formula  symmetry  case  functional  remark  result
Cd<sub>3</sub>MnCl<sub>8</sub>  R-3m  -  r2SCAN+U+rVV10  -  total magnetic moment per atom 0.0 μB per atom
Sc<sub>5</sub>As<sub>4</sub>Se  Immm  (011)-oriented surface, Se termination above Sc and, on the other side, Sc termination above As, Sc, As, Sc, As, Sc and As  r2SCAN  -  averaged surface energy E<sub>surf</sub> 1.08 J m⁻²; average tensile surface stress (τ<sub>11</sub> + τ<sub>22</sub>)/2 0.8 N/m
Mg<sub>5</sub>Ga<sub>2</sub>  Ibam  (010)-oriented surface, Mg termination above Ga  r2SCAN  -  surface relaxation Δz of the outer Mg atoms (relative to the slab center, outward positive) -0.20 Å
Y2S3  Pnma  (001) surface, ending in Y over S  r2SCAN  -  surface relaxation Δz of the outer Y atoms (relative to the slab center, outward positive) -0.67 Å
MgGeTeO<sub>6</sub>  P-31c  -  r2SCAN with HSE06 band edges  only lower bounds  Fermi-level limit for hole doping measured upward from the top of the valence band 1.79 eV; n-type pinning energy below the conduction band minimum 0.86 eV
Ge2SiS4  P21/c  N on S's site, site 4e at 0.19 0.62 0.71, in the growth that favours it most  r2SCAN+rVV10 with HSE06 band edges  -  formation energy (charge +1, Fermi level at VBM) 1.97 eV; formation energy (charge 0, Fermi level at VBM) 2.18 eV; formation energy (charge -1, Fermi level at VBM) 3.09 eV
α-quartz GeO<sub>2</sub>  -  yttrium-hafnium pair (Y<sub>Ge</sub>–Hf<sub>Ge</sub>)  HSE06  Hf_Ge–Y_Ge(0) is lower with its parts further apart; Y_Ge can rearrange into a lower defect  E<sub>b</sub> (positive if bound) for Hf<sub>Ge</sub><sup>0</sup> + Y<sub>Ge</sub><sup>0</sup> -> (Hf<sub>Ge</sub>–Y<sub>Ge</sub>)<sup>0</sup> 0.20 eV
cubic Zr<sub>3</sub>N<sub>4</sub>  -  interstitial zirconium (Zr<sub>i</sub>), reservoirs: phases into which the host would decompose  r2SCAN with HSE06 band edges  further charges may be stable  formation energy with the Fermi level at midgap 13.17 eV
Cr<sub>0.125</sub>Mo<sub>0.875</sub>Te<sub>2</sub>  P6<sub>3</sub>/mmc  chemically disordered alloy  r2SCAN+rVV10  -  formation energy per atom -0.3 eV/atom
zinc-blende GaAs  F-43m  tin-gallium pair (Sn<sub>Ga</sub>–Ga<sub>As</sub>)  HSE06  Ga_As–Sn_Ga(+1) can rearrange into a lower defect; Ga_As–Sn_Ga(0) can rearrange into a lower defect  (+1/0) thermodynamic transition level above the valence band edge 0.13 eV; (+1/0) thermodynamic transition level below the conduction band edge 1.21 eV
GdBiCuO<sub>4</sub>  I4mm  -  r2SCAN+rVV10  -  mean atomic volume 13 Å^3/atom
Ca<sub>4</sub>MgSi<sub>2</sub>N<sub>6</sub>  Fddd  substitutional lithium on the magnesium site (Li<sub>Mg</sub>)  DD-RSH-CAM  further charges may be stable  (0/-1) thermodynamic transition level above the valence band edge 0.82 eV; (0/-1) thermodynamic transition level below the conduction band edge 3.42 eV
CaSn2O5  P-1  (010) surface, ending in O over O and Ca, from the bulk band edges  r2SCAN  -  VBM depth below vacuum 6.7 eV
wurtzite-stannite Cu<sub>2</sub>MgSiSe<sub>4</sub>  -  magnesium-on-copper antisite (Mg<sub>Cu</sub>), at the defect's most favorable μ limit  r2SCAN with HSE06 band edges  further charges may be stable  formation energy (charge +1, Fermi level at VBM) -0.09 eV; formation energy (charge -1, Fermi level at VBM) 4.45 eV
SrCu<sub>2</sub>As<sub>2</sub>  I4/mmm  (101)-oriented surface, As termination above Cu  r2SCAN  -  E<sub>vac</sub> − E<sub>F</sub> 4.7 eV
Tb<sub>3</sub>ONSe<sub>2</sub>  C2/m  substitutional vanadium on the terbium site, Wyckoff 4i, x = 0.39, y = 0, z = 0.06, growth conditions giving the defect its lowest formation energy  r2SCAN with HSE06 band edges  further charges may be stable  formation energy with the Fermi level at midgap 2.26 eV
post-perovskite CaPtO<sub>3</sub>  -  (100)-oriented surface, CaPtO<sub>3</sub> termination above CaPtO<sub>3</sub>, from the bulk band edges  HSE06  -  VBM depth below vacuum 5.1 eV
Sc<sub>2</sub>VIr<sub>5</sub>B<sub>2</sub>  P4/mbm  neutral scandium-site vacancy (v<sub>Sc</sub>), Sc-rich limit  r2SCAN  -  defect formation energy 3.6 eV
ZnNi<sub>2</sub>O<sub>4</sub>  I4<sub>1</sub>/a  -  r2SCAN  -  mean atomic volume 10 Å^3/atom
Rh<sub>2</sub>ZnGe  Fm-3m  (111)-oriented surface, half a plane of Rh termination above Ge  r2SCAN  -  E<sub>vac</sub> − E<sub>F</sub> 4.7 eV
C5H6AgNO3  P21/c  -  r2SCAN+rVV10  -  vertical distance between the top and bottom atoms of a layer 8.04 Å; bulk interlayer spacing 6.44 Å; nearest atom-pair distance across the interlayer gap 2.40 Å
NdBi<sub>2</sub>O<sub>4</sub>Br  P4/mmm  substitutional tin on the bismuth site (Sn<sub>Bi</sub>), at the defect's most favorable μ limit  r2SCAN with HSE06 band edges  -  formation energy with the Fermi level at midgap 1.34 eV
ordered Mg<sub>0.75</sub>Hg<sub>0.25</sub>Se  Pmn2<sub>1</sub>  (010)-oriented surface, MgHgSe<sub>2</sub> termination above Mg<sub>2</sub>Se<sub>2</sub>  r2SCAN+rVV10  -  calculated band gap energy at the crystal face 2.10 eV
Ba4SrO5  I4/m  V on Sr's site  r2SCAN with HSE06 band edges  further charges may be stable  (+3/+2) thermodynamic transition level above the valence band edge 1.26 eV; (+3/+2) thermodynamic transition level below the conduction band edge 2.23 eV; (+2/+1) thermodynamic transition level above the valence band edge 3.32 eV; (+2/+1) thermodynamic transition level below the conduction band edge 0.17 eV
LaYZn2As2O2  P4mm  O vacancy (V(O))  r2SCAN with HSE06 band edges  further charges may be stable  number of singly occupied orbitals in the +2 charge state 0.00; number of singly occupied orbitals in the +1 charge state 1; number of singly occupied orbitals in the 0 charge state 0.00
CuGaSeS  Cc  (010) surface, ending in GaSeS over Cu  r2SCAN  -  mean in-plane tensile surface stress 0.5 N/m
monoclinic ZrO2  P21/c  La on Zr's site next to Sr on Zr's site  r2SCAN  the host may rearrange around La_Zr–Sr_Zr(0); the host may rearrange around La_Zr–Sr_Zr(-1)  (0/-1) thermodynamic transition level above the valence band edge 0.23 eV
AgCuCdGeSe<sub>4</sub>  I-4  (101)-oriented surface, half a plane of Cd termination above Se, from the bulk band edges  HSE06  -  electron affinity (EA) 4.7 eV
GaSb  F-43m  interstitial palladium diffusion, zinc-blende, net charge 0  HSE06  -  migration barrier in all three dimensions 0.32 eV
21R-SiC  -  substitutional nickel on the silicon site (Ni<sub>Si</sub>), 3a (0, 0, 0.24), allowed μ<sub>i</sub> giving the lowest defect ΔH<sub>f</sub>  r2SCAN with HSE06 band edges  -  formation energy with the Fermi level at midgap 4.05 eV
Cu<sub>2</sub>HgGeTe<sub>2</sub>Se<sub>2</sub>  C2  -  r2SCAN+rVV10 with HSE06 band edges  -  Fermi-level limit for hole doping measured upward from the top of the valence band -0.14 eV; n-type pinning energy below the conduction band minimum 0.01 eV
ordered Fe<sub>3</sub>Sn<sub>0.5</sub>Si<sub>0.5</sub>  P4/mmm  (100)-oriented surface, Fe<sub>3</sub>Sn termination above Fe<sub>3</sub>Si  r2SCAN  -  E<sub>vac</sub> − E<sub>F</sub> 4.4 eV